DFT results

CaHPZn (R$\bar{3}$m) / LDA / theoretical E$_g$: 0.42 eV